Calculations on Ru (space group P6_3/mmc) (in shear on (11-20) along [0001], other stresses relaxed) with r2SCAN yield a lowest phonon frequency at 7% shear strain (small-supercell wavevectors, translational modes excluded, negative if imaginary) of 3.23 THz and a lowest phonon frequency at 10.5% shear strain (small-supercell wavevectors, translational modes excluded, negative if imaginary) of 0.44 THz.

With r2SCAN, we obtain for TeZn (space group F-43m) (in shear on (111) along [1-10], other stresses relaxed) a lowest phonon frequency at 35% shear strain (small-supercell wavevectors, translational modes excluded, negative if imaginary) of 1.12 THz.

With r2SCAN, we obtain for AlNTi2 (space group P6_3/mmc) (MAX-phase structure, in shear on (10-10) along [-12-10], other stresses relaxed) a lowest phonon frequency at 24.5% shear strain (small-supercell wavevectors, translational modes excluded, negative if imaginary) of 2.51 THz.

With r2SCAN, we obtain for AlNi (space group Pm-3m) (in tension along [210], other stresses relaxed) (remark: past the first instability in r2SCAN) a lowest phonon frequency at 30% tensile strain (small-supercell wavevectors, translational modes excluded, negative if imaginary) of -1.89 THz and a lowest phonon frequency at 35% tensile strain (small-supercell wavevectors, translational modes excluded, negative if imaginary) of -3.70 THz.